DFT results

HSE06 on r²SCAN geometries run on amorphous InGaZnO4 cooled from the melt at 3 K/ps, O atom (bonded to 1 In, 1 Ga and 2 Zn; 3.72 Å from the defect) at an O vacancy (charge 0; the missing O was bonded to 1 In, 1 Ga and 1 Zn; nearest metals In at 1.7 Å, Zn at 2.0 Å, Ga at 2.1 Å, Zn at 2.8 Å and Ga at 3.1 Å) (remark: such values missed their lab check; a learned potential made the glass; it may ionize in a larger cell) finished: C_Q(¹⁷O) = 1.07 MHz